Simulation summary

With HSE06, we obtain for Ni on In's site in zinc-blende InP (F-43m) (net spin 3 μB at charge 0 and 2 μB at charge -1) (remark: such values missed their lab check) a FWHM at 0 K of the luminescence from electron capture by a centre of charge 0 of 0.15 eV.